{"compound": "WNi3In2", "space_group": "P4/mmm", "method": "r2SCAN meta-GGA", "ρ [g/cm3]": 11.37, "mean nearest-neighbour (NN) spacing [Å]": 2.650, "unit-cell edge length a [Å]": 2.894, "c lattice constant [Å]": 10.28, "average In-site bond length (12 nearest neighbors) [Å]": 2.766}
{"compound": "PbCd2Te3", "space_group": "Imm2, no. 44", "method": "r2SCAN meta-GGA", "frequency of the lowest Γ-point optical mode (negative values denote imaginary frequencies) [cm^-1]": 20.14, "mean high-frequency relative permittivity": 7.740, "long-wavelength index of refraction (isotropic average)": 2.782}
{"compound": "ordered HfS1.25Te0.75", "space_group": "Pm, no. 6", "system": "ε_[100] = +0.8%, uniaxial", "method": "HSE06+D3(BJ)", "ΔE vs. the undeformed cell [meV per atom]": 0.507, "σ_uniaxial (tensile > 0) [GPa]": 0.892}
{"compound": "In2TeN", "space_group": "P4/mmm, no. 123", "method": "DFT (PBEsol)", "isotropic aggregate VS [km/s]": 2.255, "θD^el [K]": 267.3}